Br6 Cs1 Li2 Tl1 (space group P1); r²SCAN+rVV10; volume 31.6 Å3/atom
In1 Ru6 V5 (space group Immm); r2SCAN meta-GGA; average V Bader charge 1.14 e; average Ru Bader charge -1.02 e; average In Bader charge 0.38 e
Mn1 Ni2 O6 Sb1 (space group P1); r²SCAN+U; m_h* at 21° from [11̄0] 2.2 m_e; m_h* at 5° from [111̄] 4.9 m_e; m_h at 22° to [001] 6.4 m_e
Pd1 Sc1 Sn2 (space group I4/mmm); r2SCAN meta-GGA; calculated E_g^SOC 0.00 eV
As2 La2 O1 Sc2 (space group I4/mmm); r2SCAN meta-GGA; C11 181 GPa; C12 75.5 GPa; C13 54.1 GPa; C33 124 GPa; C44 42.0 GPa; C66 79.6 GPa
SrCa2(TeO3)3 (space group P21); r2SCAN meta-GGA; first-neighbor distance r(Te–O) 1.85 Å; first-neighbor distance r(Ca–O) 2.24 Å; first-neighbor distance r(Sr–O) 2.52 Å
La8Co3Rh (space group Cm); r2SCAN meta-GGA; C11 45.2 GPa; C12 21.4 GPa; C13 19.6 GPa; C22 57.1 GPa; C23 22.1 GPa; C33 54.1 GPa
BaHI3O9 (space group P21/c); r2SCAN meta-GGA; O 2p orbital occupancy per atom 5.0; occupied O 2p band center relative to the valence band maximum -2.17 eV
Mg1 Na4 Ni4 O10 (space group P1); r²SCAN+U; m_h* at 10° from [111] 5.2 m_e; m_h* at 15° from [111̄] 14 m_e; m_h* at 8° from [11̄0] 32 m_e
Al1 Ca1 Pd1 (space group Pbcm); r2SCAN meta-GGA; C44 59.7 GPa; C55 28.0 GPa; C66 17.6 GPa
Au5 Sr1 Zn2 (space group Immm); r2SCAN meta-GGA; first-neighbor distance r(Au–Zn) 2.51 Å; first-neighbor distance r(Sr–Au) 3.37 Å
C₁₉H₁₆O (space group Cc); r²SCAN+rVV10; C 2p orbital occupancy per atom 2.8; occupied C 2p band center relative to the valence band maximum -4.53 eV; H 1s orbital occupancy per atom 0.7; occupied H 1s band center relative to the valence band maximum -5.44 eV; O 2p orbital occupancy per atom 4.6; occupied O 2p band center relative to the valence band maximum -3.10 eV
Cd1 Cl1 Sb1 Se2 (space group C2/m); r²SCAN+rVV10 shifted to the HSE06 gap; calculated onset–gap separation (E_onset − E_gap) 0.50 eV; direct-transition absorption onset at α = 10 × 10⁴ cm⁻¹ 2.63 eV; α_direct at λ = 589 nm 0.10 per μm; ideal solar cell efficiency η (thickness L = 0.5 μm, direct absorption) 13.0 %
Ag8 Au2 Ga1 (space group C2/m); r2SCAN meta-GGA; principal EFG component V_zz at the Ga site -0.70 ×10²¹ V/m²; Ga quadrupolar asymmetry parameter η_Q 0.89; Ga quadrupolar coupling magnitude 2.91 MHz; position of the highest-frequency peak in the gallium NQR spectrum 1.64 MHz
Mg2 Sn2 Sr1 (space group P4/nmm); r2SCAN meta-GGA; interband ε_2 at 3 eV 20; interband ε_2 at 5 eV 4.9
Pd2CuAg2 (space group C2/c); r2SCAN meta-GGA; mean atoms-in-molecules (AIM) basin volume for Pd 16.2 Å3; mean atoms-in-molecules (AIM) basin volume for Cu 12.2 Å3; mean atoms-in-molecules (AIM) basin volume for Ag 15.7 Å3
Al1 Ni1 V2 (space group P4/mmm); r2SCAN meta-GGA; free-carrier plasma energy without interband screening 4.02 eV; minimum principal-axis bare plasma energy ħω_p,min 3.78 eV; lowest plasmon energy ħω_pl 17.80 eV; opaque-surface solar absorptance α_sol 43 %; visible light transmission (VLT) through a 10 nm film 19 %; width of the hyperbolic region 0.00 eV
Ag1 Mn1 Zn2 (space group P4/mmm); r2SCAN meta-GGA; mean atoms-in-molecules (AIM) basin volume for Mn 13.5 Å3; mean atoms-in-molecules (AIM) basin volume for Ag 17.4 Å3; mean atoms-in-molecules (AIM) basin volume for Zn 14.5 Å3
Ag3PdF6 (space group P21/c); r2SCAN meta-GGA; effective valence band density of states (300 K) 3.5e+19 cm^-3; energy separation to the next valence band of the same spin 0.25 eV; energy distance to the opposite-spin VBM 0.66 eV
Ga3 In2 O12 Y3 (space group Ia3̄d); r2SCAN meta-GGA; principal EFG component V_zz at the Y site -4.23 ×10²¹ V/m²; Y quadrupolar asymmetry parameter η_Q 0.57; principal EFG component V_zz at the In site -3.41 ×10²¹ V/m²; In quadrupolar asymmetry parameter η_Q 0.00; In quadrupolar coupling magnitude 63.6 MHz; position of the highest-frequency peak in the indium NQR spectrum 10.6 MHz
Co1 Gd2 O14 Po2 S2 (space group P1̄); r²SCAN+U; magnetization M 0.14 μB per atom
Fe1 Rh4 (space group C2/m); r2SCAN meta-GGA; max. atomic-sphere spin moment m_s 3.30 μB
Ag3 Ba2 Bi4 In1 (space group P4̄m2); r²SCAN+rVV10; electronic density of states N(E_F) with SO coupling 0.24 per eV per atom
Nd1 Rb3 S6 Tb2 (space group C2/m); r²SCAN+rVV10; formation enthalpy -2.16 eV atom⁻¹
Bi1 Mn2 O6 Sr1 (space group Cm); r²SCAN+U; modulus of rigidity (G) 74.9 GPa; E 191 GPa; negative ratio of transverse to axial strain 0.28; density ρ 7.12 g/cm3; bulk modulus (K) 141 GPa; universal elastic anisotropy index 0.32
Zr9S2 (space group I41/amd); r2SCAN meta-GGA; B_0 111 GPa
Ag1 Mg6 Sn5 (space group Cmmm); r2SCAN meta-GGA; formation enthalpy -0.06 eV atom⁻¹
Ag1 Ga1 In1 Zr1 (space group Pmmm); r2SCAN meta-GGA; interband ε_2 at 0.5 eV 23; interband ε_2 at 0.75 eV 22; interband ε_2 at 1 eV 21; interband ε_2 at 1.25 eV 18; interband ε_2 at 1.5 eV 18; interband ε_2 at 2 eV 21
CrV(PO4)2 (space group P1); r²SCAN+U; VBM offset between the two spin channels 0.06 eV; opposite-spin conduction band edge above the CBM 0.09 eV
Co2 La8 Ni1 (space group Cm); r2SCAN meta-GGA; density of states at the Fermi level 1.00 per eV per atom
Ac1 Mg2 N4 Nb1 (space group Pmn2₁); r2SCAN meta-GGA; volume 15.4 Å3/atom
GdCrTeO6 (space group P-31c); r²SCAN+U; max. atomic-sphere spin moment m_s 6.88 μB; energy of the lowest competing magnetic order relative to the lowest altermagnetic order -2.8 meV per magnetic atom